Simulation summary

monoclinic Al2LuScO6 (No. 14) | r2SCAN | mean electron effective mass: 0.55 m_e
orthorhombic Ti2N2ClBr (No. 25) | PBE+D2 (remark: doubtful) | mean electron effective mass: 0.33 m_e
tetragonal ordered Ge0.5Si0.5O2 (No. 109) | PBE | mean electron effective mass: 0.32 m_e
tetragonal CdCaF4 (No. 123), -1.6% equibiaxial strain in (100) | LDA | mean electron effective mass: 0.49 m_e
tetragonal NaCsHI (No. 99) | PBE | mean electron effective mass: 0.47 m_e
Pb3SnTe4 (P4/mmm), +2.4% biaxial strain in the (001) plane, other dimensions held | AM05 | mean electron effective mass: 0.13 m_e
trigonal ZrSi7C8 (No. 156) | PBEsol | mean electron effective mass: 0.32 m_e
Al7As6Sb (I-4m2) | PBEsol | mean electron effective mass: 0.34 m_e